First-principles data

Task: estimate the a mean-field microkinetic model on RPBE//rev-vdW-DF2 (worse than guessing on published processes) result for thermal ALD of TiSi2 on Si-terminated C54-TiSi2(111) from Ti(N(CH3)2)2Cl2, then SiH3CH3 (doses: 10 Pa for 2 s then 100 Pa for 10 s, with 5 s purges) (remark: this model missed its lab check; growth from the precursor alone may be false; the model has no sink for the precursor's carbon, so any that stays limits growth; saturation is unsure, as dense layers rebuild the surface; no growth of TiSi2, with solid C favoured; that may be false, as this functional puts deposition too far uphill; not yet steady).
Answer: net number of Si atoms deposited per unit area per cycle at 100 °C 0.016 atoms/nm² and net number of Ti atoms deposited per unit area per cycle at 100 °C 0.00 atoms/nm²

Task: estimate the a mean-field microkinetic model on optB88-vdW//rev-vdW-DF2 (worse than guessing on published processes) result for the WSi₂ film grown by thermal ALD from sequential WOF₄ and SiH₂I₂ exposures, in that order, on Si-terminated tetragonal-phase WSi₂(112) (doses: 10 Pa for 2 s then 100 Pa for 10 s, with 5 s purges) (remark: this model missed its lab check; some by-products' volatility is assumed; saturation is unsure, as dense layers rebuild the surface; no growth of WSi2, with solid SiO2 favoured; that may be false, as this functional puts deposition too far uphill).
Answer: net number of Si atoms deposited per unit area per cycle at 100 °C 0.00 atoms/nm², net number of W atoms deposited per unit area per cycle at 100 °C 0.00 atoms/nm², net number of Si atoms deposited per unit area per cycle at 400 °C 0.00 atoms/nm² and net number of W atoms deposited per unit area per cycle at 400 °C 0.00 atoms/nm²

Task: estimate the a mean-field microkinetic model on rev-vdW-DF2 (worse than guessing on published processes) result for thermal ALD of TaSi2 on Si-terminated TaSi2(10-12) from TaCl5, then SiH4 (doses: 10 Pa for 2 s then 100 Pa for 10 s, with 5 s purges) (remark: this model missed its lab check; some by-products' volatility is assumed; saturation is unsure, as dense layers rebuild the surface; no growth of TaSi2; that may be false, as this functional puts deposition too far uphill).
Answer: net number of Si atoms deposited per unit area per cycle at 100 °C 0.00 atoms/nm², net number of Ta atoms deposited per unit area per cycle at 100 °C 0.00 atoms/nm², net number of Si atoms deposited per unit area per cycle at 200 °C 0.00 atoms/nm² and net number of Ta atoms deposited per unit area per cycle at 200 °C 0.00 atoms/nm²